Q: What does r²SCAN give for Pb2LiB5O10 in P21/m?
A: The elastic modulus c44 is 29.5 GPa, the elastic modulus c55 is 15.5 GPa, the elastic modulus c66 is 34.4 GPa, the elastic modulus c15 is 5.3 GPa, the elastic modulus c25 is 4.9 GPa and the elastic modulus c35 is -5.7 GPa.

Q: What does r²SCAN give for DyAgSn in P63mc?
A: The reflectance trough wavelength is 410 nm and the reflectivity at the bottom of the spectral dip is 44 %.

Task: estimate the r²SCAN result for RhLiNaO3 in C2/m.
Answer: worst-axis ρ_0λ 68.1 ×10⁻¹⁶ Ω m² and spin polarization of the current -100 %

Q: What does r²SCAN give for CuCaBaO3 in C2/m?
A: The splitting between the top valence band and the next same-spin band is 0.00 eV.